{"formula": "Mg2CdZnO4", "sg": "P-4m2", "case": "+2% biaxial strain in the (001) plane", "xc": "rMS-RPBEl", "volume [Å³ per atom]": 13}